{"compound": "YPdAs", "space_group": "Pnma", "method": "r²SCAN", "formation energy from the elements [eV per atom]": -1.3}
{"compound": "Cu3Au-type VPt3", "method": "r²SCAN", "interband ε2 at 0.5 eV": 59, "interband ε2 at 0.75 eV": 54, "interband ε2 at 1 eV": 34, "interband ε2 at 1.25 eV": 31, "interband ε2 at 1.5 eV": 40, "interband ε2 at 2 eV": 34}